a-InGaZnO4 (low density, 5.24 g/cc), O atom (bonded to 3 In and 1 Zn; 3.34 Å from the defect) at interstitial H (charge +1; as a hydroxyl; nearest metals Zn at 2.4 Å, In at 2.5 Å, In at 2.7 Å, In at 2.7 Å and Zn at 3.6 Å) | r2SCAN (remark: such values missed their lab check; a learned potential made the glass) | ¹⁷O quadrupolar coupling constant C_Q -3.51 MHz | quadrupole asymmetry parameter η 0.85